Simulation summary

Ca1 Cl2 Cs2 I2 (space group I4/mmm) (+3% uniaxial strain parallel to [100]) was studied in B3PW91, where its computed smallest valence-to-conduction band gap at the same k-point equals 5.746 eV.